Computed values

RbYbO2 (R-3m), S substituting for O, 1 in 14; GGA-PBEsol; substitution energy: 2.34 eV
trigonal Mg3Zn5S7Se (P3m1, No. 156), Al at the Zn position (Al_{Zn}) (site 5 of 5), on 1 of 15 sublattice sites; LDA (remark: doubtful: it includes the strain energy of another functional's geometry); substitution energy: 0.99 eV
A15 Ti3Pt, Y at the Pt position (Y_{Pt}), on 1 of 8 sublattice sites; SevenNet-0 (machine-learned potential); substitution energy: 4.53 eV
rock-salt ZnO, Na at the Zn position (Na_{Zn}), on 1 of 27 sublattice sites; GGA-PBEsol; substitution energy: 0.51 eV
monoclinic GaAl3B4N8 (Cm, No. 8), O at the N position (O_{N}) (site 3 of 8), on 1 of 16 sublattice sites; SevenNet-l3i5 (machine-learned potential) (remark: doubtful: the cells may differ in a second way, such as a distortion that only some of them made, so their differences needn't come from the stated change); substitution energy: -1.91 eV
trigonal YCuIn (P31m, No. 157), Au at the Cu position (Au_{Cu}) (next to 3 In and 6 Y), on 1 of 9 sublattice sites; r²SCAN; substitution energy: -1.22 eV
tetragonal CoNi3Cu4 (P-4m2, No. 115), Pt at the Co position (Pt_{Co}), on 1 of 4 sublattice sites; LDA (remark: doubtful: it includes the strain energy of another functional's geometry); substitution energy: -0.63 eV
hexagonal Y6PdIn2 (P-62m, No. 189), Zr at the Y position (Zr_{Y}) (14-fold site), on 1 of 18 sublattice sites; HSE; substitution energy: 0.57 eV
tetragonal La2ScRh4P3 (P-4m2, No. 115), Sb at the P position (Sb_{P}) (8-fold site), on 1 of 12 sublattice sites; GAM (remark: doubtful: it includes the strain energy of another functional's geometry); substitution energy: -0.02 eV
tetragonal Pt2CuAl (P4/mmm, No. 123), Ge at the Cu position (Ge_{Cu}), on 1 of 8 sublattice sites; PET-OMat-S (machine-learned potential); substitution energy: 0.30 eV
orthorhombic Pd3In (Pmmn, No. 59), Zn at the In position (Zn_{In}), on 1 of 8 sublattice sites; GGA-PBEsol; substitution energy: 0.65 eV
W5Al2C3 (R-3m), Mo substituting for W (site 3 of 3), 1 in 20; HSE (remark: doubtful: the cells may differ in a second way, such as a distortion that only some of them made, so their differences needn't come from the stated change); substitution energy: -0.90 eV
orthorhombic HfNb6MoN8 (Pmm2, No. 25), Ta at the Nb position (Ta_{Nb}) (site 3 of 6), on 1 of 12 sublattice sites; r²SCAN; substitution energy: 0.09 eV
monoclinic SrZnC2N4 (P21/m, No. 11), Ge at the C position (Ge_{C}) (site 1 of 2), on 1 of 8 sublattice sites; vdW-DF (remark: doubtful: it includes the strain energy of another functional's geometry); substitution energy: 2.96 eV
orthorhombic Ca2SnO4 (Pbam, No. 55), Nb at the Sn position (Nb_{Sn}), on 1 of 4 sublattice sites; r²SCAN; substitution energy: -2.61 eV
tetragonal MgPd2Ga (P4/mmm, No. 123), Li at the Ga position (Li_{Ga}), on 1 of 8 sublattice sites; HSE (remark: doubtful: it relaxed to a cell whose proportions differ from the given one's by over 8%); substitution energy: 0.19 eV
monoclinic LaNi2O4 (C2/c, No. 15), Y at the La position (Y_{La}), on 1 of 4 sublattice sites; N12 (remark: doubtful: it includes the strain energy of another functional's geometry); substitution energy: -0.22 eV
cubic Cu3AsS4 (P-43m, No. 215), Ge at the S position (Ge_{S}), on 1 of 16 sublattice sites; SevenNet-l3i5 (machine-learned potential); substitution energy: 0.71 eV
Zn2GeO4 (I41/amd), Si substituting for Ge, 1 in 4; PET-OMat-S (machine-learned potential); substitution energy: -2.89 eV
rhombohedral La4AgZn2Al (R-3m, No. 166), Sn at the Al position (Sn_{Al}), on 1 of 4 sublattice sites; GGA-PBEsol; substitution energy: -0.83 eV
AlB2-type YSi2, Sc at the Y position (Sc_{Y}), on 1 of 8 sublattice sites; LDA (remark: doubtful: it includes the strain energy of another functional's geometry); substitution energy: 0.60 eV
rhombohedral Ti3Mo3PtAl (R3, No. 146), Ga at the Al position (Ga_{Al}), on 1 of 4 sublattice sites; r²SCAN; substitution energy: -0.05 eV
monoclinic Ba2V3O9 (P21, No. 4), La at the Ba position (La_{Ba}) (10-fold site), on 1 of 4 sublattice sites; r²SCAN (remark: doubtful); substitution energy: -1.63 eV
rhombohedral LiLuC2O6 (R-3, No. 148), Zn at the Li position (Zn_{Li}), on 1 of 4 sublattice sites; r²SCAN; substitution energy: 4.87 eV
trigonal HfSn2PtS8 (P3m1, No. 156), Se at the S position (Se_{S}) (site 6 of 8), on 1 of 24 sublattice sites; r2SCAN+rVV10; substitution energy: 0.31 eV
tetragonal CoCu2Al2 (I4mm, No. 107), Ni at the Co position (Ni_{Co}), on 1 of 5 sublattice sites; PET-OMat-S (machine-learned potential); substitution energy: -0.36 eV
orthorhombic Pd2Sn (Pnma, No. 62), Ti at the Sn position (Ti_{Sn}), on 1 of 8 sublattice sites; r²SCAN; substitution energy: -0.22 eV
triclinic TaNb3Mo (P-1, No. 2), Bi at the Ta position (Bi_{Ta}), on 1 of 6 sublattice sites; optB88-vdW (remark: doubtful: it includes the strain energy of another functional's geometry); substitution energy: 1.53 eV
orthorhombic Ca2Pt3AlSi4 (C222, No. 21), Ir at the Pt position (Ir_{Pt}) (4-fold site), on 1 of 9 sublattice sites; PET-OMat-S (machine-learned potential); substitution energy: 0.41 eV
γ-CuTi-type TiAg, Cd at the Ti position (Cd_{Ti}), on 1 of 16 sublattice sites; vdW-DF2 (remark: doubtful: it includes the strain energy of another functional's geometry); substitution energy: 0.92 eV
TiV3O6 (R3m), Co substituting for V (site 1 of 3), 1 in 9; r²SCAN (remark: doubtful: the cells may be in different spin or electronic states, so their differences needn't come from the stated change); substitution energy: 2.60 eV
rhombohedral Na4RuH6 (R-3c, No. 167), Rh at the Ru position (Rh_{Ru}), on 1 of 4 sublattice sites; LDA (remark: doubtful: it includes the strain energy of another functional's geometry); substitution energy: 0.33 eV